Mo(110)-(2×1) with 0.5 ML of O in threefold hollow sites, surface Mo atom (bonded to 2 O and 10 Mo, and to O and C of the adsorbate; 1.0 Å below the adsorbate-free surface's top heavy atom) beside intact adsorbed Mo(CO)6, at a coverage of 0.89/nm² | RPBE ΔSCF on r²SCAN+rVV10 geometries (remark: its lab check passed, but had no case like this; at best metastable, as a reacted form is lower) | core-level Mo 3d5/2 binding energy (from the Fermi level, calibrated to one measured line) 228.35 eV | core-level Mo 3d5/2 binding-energy shift (relative to the substrate's own line) 0.45 eV